crystal & symmetry & case & method & remark & result \\
\hline
nickel(II) telluride & - & thin film exposing the (10$\bar{1}$0) face, ≈14 Å thick, Te → S substitution at the outermost Te sites & LDA & - & near-Fermi-level density of states (DOS, window half-width ≈ 0.2 eV) 0.684 states/eV per atom \\
MnAu$_{2}$ (001) surface & I4/mmm, No. 139 & film thickness 17.2 Å & PBEsol & - & near-Fermi-level density of states (DOS, window half-width ≈ 0.2 eV) 0.440 states/eV per atom; electron spin polarization in an energy window around E$_{F}$ -33.10 %; largest local spin magnetic moment μ$_{spin}$ 3.908 Bohr magnetons \\
YCI & C2/m, No. 12 & - & PBE+rVV10L & - & near-Fermi-level density of states (DOS, window half-width ≈ 0.2 eV) 0.281 states/eV per atom \\
trigonal dititanium carbide (11$\bar{2}$0) surface & R$\bar{3}$m, No. 166 & film thickness 6.2 Å & LDA & - & near-Fermi-level density of states (DOS, window half-width ≈ 0.2 eV) 1.105 states/eV per atom \\
ZrGa2-type TiAl$_{2}$ (010) surface & - & film thickness 6.1 Å & PBE & - & near-Fermi-level density of states (DOS, window half-width ≈ 0.2 eV) 0.444 states/eV per atom \\
Al$_{2}$Cu & - & thin film exposing the (100) face, ~13 Å thick & PBE & doubtful & near-Fermi-level density of states (DOS, window half-width ≈ 0.2 eV) 0.362 states/eV per atom \\
TaN & P-62m & (10-10) surface, 10.6 Å film & PBE & - & near-Fermi-level density of states (DOS, window half-width ≈ 0.2 eV) 0.461 states/eV per atom \\
MgAg$_{3}$ & - & thin film exposing the (111) face, ~7 Å thick & LDA & - & near-Fermi-level density of states (DOS, window half-width ≈ 0.2 eV) 0.424 states/eV per atom \\
ThPb (11$\bar{2}$0) surface & R$\bar{3}$m, No. 166 & film thickness 8.7 Å & LDA & - & near-Fermi-level density of states (DOS, window half-width ≈ 0.2 eV) 0.844 states/eV per atom \\
delta-NbNi$_{3}$ (100) surface & - & film thickness 6.3 Å & r2SCAN & - & near-Fermi-level density of states (DOS, window half-width ≈ 0.2 eV) 0.451 states/eV per atom \\
SnSi$_{2}$Ge$_{3}$ & P3m1, No. 156 & - & PBE & doubtful & near-Fermi-level density of states (DOS, window half-width ≈ 0.2 eV) 0.045 states/eV per atom \\
MgCuAs & P4/nmm & (001) surface, 19.0 Å film & LDA & - & near-Fermi-level density of states (DOS, window half-width ≈ 0.2 eV) 0.093 states/eV per atom \\
V$_{2}$Mn (0001) surface & P$\bar{3}$m1, No. 164 & film thickness 13.0 Å & LDA & doubtful & near-Fermi-level density of states (DOS, window half-width ≈ 0.2 eV) 0.982 states/eV per atom \\
FeCo (11$\bar{2}$0) surface & P$\bar{6}$m2, No. 187 & film thickness 6.1 Å & PBEsol & doubtful & near-Fermi-level density of states (DOS, window half-width ≈ 0.2 eV) 2.460 states/eV per atom \\
CdCuS$_{2}$ (11$\bar{2}$0) surface & P3m1, No. 156 & film thickness 7.6 Å & PBE & - & near-Fermi-level density of states (DOS, window half-width ≈ 0.2 eV) 0.518 states/eV per atom \\
RuNiSnSi & Pmn21 & (100) surface, 7.4 Å film & PBE & - & near-Fermi-level density of states (DOS, window half-width ≈ 0.2 eV) 0.516 states/eV per atom \\
HfZrSiGe (100) surface & Pmn2$_{1}$, No. 31 & film thickness 5.7 Å & PBEsol & - & near-Fermi-level density of states (DOS, window half-width ≈ 0.2 eV) 0.405 states/eV per atom \\
L12 Fe$_{3}$Pd (111) surface & - & film thickness 8.6 Å & r2SCAN & - & near-Fermi-level density of states (DOS, window half-width ≈ 0.2 eV) 1.115 states/eV per atom; electron spin polarization in an energy window around E$_{F}$ -69.12 %; largest local spin magnetic moment μ$_{spin}$ 3.148 Bohr magnetons \\
Pd2GeSi & Pmn21 & - & LDA & - & near-Fermi-level density of states (DOS, window half-width ≈ 0.2 eV) 0.270 states/eV per atom \\
Ti4Al2CN & P-3m1 & (10-10) surface, 10.4 Å film & PBEsol & - & near-Fermi-level density of states (DOS, window half-width ≈ 0.2 eV) 0.715 states/eV per atom \\
WMo & Cmmm & - & LDA & - & near-Fermi-level density of states (DOS, window half-width ≈ 0.2 eV) 0.541 states/eV per atom \\
HfSeTe & P3m1, No. 156 & ultrathin sheet, 1-layer slab & LDA (VWN) & - & near-Fermi-level density of states (DOS, window half-width ≈ 0.2 eV) 0.245 states/eV per atom \\
Lu$_{4}$IrCuZn$_{2}$ & R$\bar{3}$m, No. 166 & - & PBEsol & doubtful & near-Fermi-level density of states (DOS, window half-width ≈ 0.2 eV) 0.425 states/eV per atom \\
HfMoCN (11$\bar{2}$0) surface & P3m1, No. 156 & film thickness 5.9 Å & PBE & - & near-Fermi-level density of states (DOS, window half-width ≈ 0.2 eV) 0.569 states/eV per atom \\